First-principles data

AlGaPSb (space group No. 25) / SevenNet-0 (machine-learned potential) (remark: without LO-TO splitting) / maximum zone-center phonon frequency (no LO-TO splitting): 370 cm-1
ordered AlSb₀.₅As₀.₅ (space group No. 115), at 4 GPa / AM05 / cell volume per atom: 24.9 Å³/atom
CrNiSe₂ (space group No. 164), +0.8% uniaxial strain along [1-100] / r2SCAN / density of states within about 0.2 eV of the Fermi energy: 0.299 states/eV per atom / spin polarisation near the Fermi level: 97.65 % / max. atomic spin moment m_s: 3.006 Bohr magnetons
CdO₄Sn₃, two-dimensional crystal, +2% uniaxial strain in its plane, at right angles to a shortest lattice vector, other dimensions held / LDA / theoretical band gap E_g: 1.97 eV